Simulation summary

Task: estimate the r²SCAN result for cubic AlAs (No. 216) (uniaxial deformation normal to the (110) planes, Poisson effect suppressed).
Answer: P-wave modulus M at small strain 145 GPa

Task: estimate the r²SCAN result for tetragonal TaAl3 (No. 139) (D0₂₂ structure, uniaxial strain (not stress) normal to (001), lateral lattice constrained).
Answer: P-wave modulus M at small strain 303 GPa